Computed values

| Compound | System | Method | Remark | Marcus electron-capture barrier, q = 0 [eV] | Marcus barrier for valence-band hole capture by the -1 charge state [eV] |
|---|---|---|---|---|---|
| silicon | N-Au pair (NSi–AuSi), net spin 2 μB at charge 0 and 1 μB at charge -1 | DD-r2SCAN | the spin is unsure; such barriers missed their lab check, and real ones can be far lower | 0.11 | 0.55 |